First-principles data

1. IrOI2 (space group Immm): HSE06+D3(BJ) lowest Γ-point phonon frequency excluding acoustic modes (imaginary reported as negative) 62.58 cm⁻¹
2. Na2CdZrO4 (space group I-4): DFT-r2SCAN lowest Γ-point phonon frequency excluding acoustic modes (imaginary reported as negative) 122.4 cm⁻¹